First-principles data

| Formula | Space group | Functional | Nb–Rh nearest-neighbor distance [Å] | Ta–Nb nearest-neighbor distance [Å] |
|---|---|---|---|---|
| Ta-Nb-Rh compound Ta5Nb6Rh | Cmmm | r2SCAN | 2.81 | 2.82 |